- ScWP2 (P3): r2SCAN+rVV10 formation energy -0.98 eV/atom
- Ca-Au-Bi compound CaAuBi (P6₃/mmc), (20-23) facet: r2SCAN+rVV10 (remark: perhaps lowered by a distortion) surface energy 0.65 J/m2
- CdAlSiAs₃ (C222₁): HSE06 hybrid DFT volume 23.6 Å³/atom
- Cr₆Ga₃CN₂ (Cmcm): PBEsol+DMFT at 600 K with a fixed double counting, paramagnetic paramagnet's gap by DMFT 0.0 eV, instantaneous local moment by DMFT 2.79 μB, lasting local moment by DMFT 2.11 μB
- CrVF₅ (chromium vanadium fluoride) (C2/c): r2SCAN+U shear modulus 30 GPa, Young's modulus 72 GPa
- Zr-V-Zn compound ZrVZn (R3m): r2SCAN meta-GGA largest atomic moment 1.38 μB, magnetisation 0.04 T, size of the spin polarisation at Fermi level 15 %
- Cs2ZnSn (Cmcm): r2SCAN meta-GGA calculated band gap 0.87 eV
- TmSc₃O₆ (thulium scandium oxide) (I2₁2₁2₁): r2SCAN meta-GGA formation energy -3.88 eV/atom
- B1 CaS: r2SCAN meta-GGA formation energy -2.46 eV/atom [measured: formation enthalpy -477 kJ/mol (oldhamite, 298.15 K)]
- LaCmAu₂ (Amm2): r2SCAN meta-GGA formation energy -0.85 eV/atom
- Ba₇Tc₈O₂₄ (barium technetium oxide) (Pm-3m): r2SCAN meta-GGA bulk modulus 186 GPa
- Zr₃N₂ (zirconium nitride) (R-3c): r2SCAN meta-GGA shear modulus 121.9 GPa, Young's modulus 306 GPa
- Cr₂FeP₃ (chromium iron phosphide) (P2₁/c), (100) facet: r2SCAN meta-GGA surface energy 1.50 J/m2
- Ba3Sr2(BO3)3Cl (C2221), no spin: r2SCAN meta-GGA formation energy -3.06 eV/atom
- FeRuO₄ (iron ruthenium oxide) (Pnc2): r2SCAN meta-GGA density 5.99 g/cm³, energy above competing phases -12 meV/atom, cohesive energy 5.06 eV/atom
- CaYF₅ (calcium yttrium fluoride) (Pnma): the learned potential PET-MAD, at its own relaxed structure and not DFT's volume in a learned potential, at its own relaxed structure 13.13 Å³ per atom, formation energy in a learned potential, at its own relaxed structures -4.329 eV per atom, energy above rivals in a learned potential, at its own relaxed structures 71 meV per atom
- InAlNbTe₅ (indium aluminum niobium telluride) (P2): r2SCAN+rVV10 (remark: the magnetic order is undecided) magnetic moment 0.12 μB/atom
- TiSn₃Sb₅ (titanium tin antimonide) (C2/m): r2SCAN+rVV10 volume 26.4 Å³/atom
- BaAgSb (barium silver antimonide) (P6₃/mmc): r2SCAN+rVV10 bulk modulus 46 GPa
- Sc3VCr2CH (Fd-3m), double counting: fixed, bands: pbesol, kelvin: 600: PBEsol+DMFT at 600 K with a fixed double counting, paramagnetic paramagnet's gap by DMFT 0.0 eV, paramagnet's largest lasting local moment along one axis by DMFT 3.07 μB, largest instantaneous local moment along one axis by DMFT 3.46 μB
- VMoF7 (Imma): r2SCAN+U formation energy -2.88 eV/atom
- wurtzite ZnO (P6₃mc): r2SCAN meta-GGA shear modulus 42 GPa, Young's modulus 115 GPa [measured: shear modulus 44.2 GPa (zincite, polycrystal, 298 K, 99% dense, ultrasonic interferometry), Young's modulus 125 GPa (polycrystal, 298 K)]
- SiTeS₄ (P-1): r2SCAN+rVV10 calculated band gap 1.82 eV
- Ba₂GaSe₃ (barium gallium selenide) (P2₁): r2SCAN+rVV10 magnetic moment 0.00 μB/atom
- Mn₂VS₃ (manganese vanadium sulfide) (Cmcm): r2SCAN+rVV10 density 4.33 g/cm³, energy above competing phases 13 meV/atom, cohesive energy 4.68 eV/atom
- SrLuMgZr2N5 (R3m): r2SCAN meta-GGA volume 13.1 Å³/atom
- Li₂Cu₂MgZnCr₂O₈ (P2/m): r2SCAN+U volume 9.2 Å³/atom
- Sr₃(AsO₄)₂ (R-3m): r2SCAN+rVV10 magnetic moment 0.00 μB/atom
- Ba₃SiO (001) (Pnma): r2SCAN meta-GGA surface energy 0.51 J/m2
- Ca-Mn-Al compound Ca₂MnAl₃ (P6₃/mmc), (10-10) facet: r2SCAN meta-GGA work function 2.99 eV
- BaCo₂NbN₃ (barium cobalt niobium nitride) (P-4m2): r2SCAN meta-GGA magnetic moment 0.00 μB/atom
- Bi₂FeTe₅ (bismuth iron telluride) (P-3m1): r2SCAN+rVV10 volume 31.4 Å³/atom